First-principles data

vacant O site in amorphous InGaZnO₄ (270 K/ps quench), structure 8, 168 atoms per cell, E_F = E_C, μ = ½E(O₂) / DD-PBE0 (remark: a learned potential made the glass; not checked against measurements; corrected for the glass's own relaxation) / E_form,min + E_mig (long-range), charge +2 4.46 eV